ordered InSe$_{0.5}$S$_{0.5}$ in Pm by r2SCAN+D3(BJ) => lattice constant a 6.826 angstrom, b-axis lattice constant 3.945 angstrom, c-axis lattice parameter 16.72 angstrom, crystal density 5.027 g/cm³, ⟨d$_{NN}$⟩ 2.555 angstrom, β (conventional cell) 90.53 °
Co$_2$TiV in Pmm2, +1.2% (001) biaxial strain by DFT (PBE) => density of states N(E) averaged over approximately E$_F$ ± 0.2 eV 1.357 states/eV per atom, average v$_F$ 2.283 10⁵ m/s, strain energy E$_s$ 3.224 meV atom⁻¹, average in-plane normal stress (+ tensile, − compressive) 3.074 GPa